Computed values

- Bi2CuO4 [I4/mmm], Au substituting for Cu, 1 in 5: r2SCAN+D3(BJ)-ATM substitutional energy 1.1 eV
- SrCaMg$_{4}$Ag$_{8}$ [P4/mmm]: PET-OMat-S (machine-learned potential) formation energy from the elements -0.3 eV per atom
- Ga6Te5Se [Cm]: TASK calculated minimum direct band gap 1.802 eV
- Ge$_{8}$Si$_{5}$C$_{3}$ [Cm], neutral V$_\text{C}$ (site 1 of 3), 48-site supercell: r²SCAN N(E) within ~0.4 eV of E$_{F}$ 0.155 states/eV per atom
- PdAu$_{2}$In$_{6}$ [Immm], (001) slab, 13.7 Å thick film: PBEsol N(E) within ~0.2 eV of E$_{F}$ 0.448 states/eV per atom
- Sc3RuAl3Sn2 [P-62m], (10-10) surface, 18.0 Å film: r2SCAN+rVV10 workfunction 3.7 eV
- Zr$_{2}$NbMo$_{3}$N$_{6}$ [P312], Hf$_\text{Zr}$ (site 1 of 2), substitution level 1/6: r²SCAN (remark: doubtful: two programs disagree under PBEsol) substitutional energy -0.2 eV
- Mg$_{2}$Rh$_{2}$Si [P4/mbm]: MACE-MPA-0 (machine-learned potential) volume 16 Å^3/atom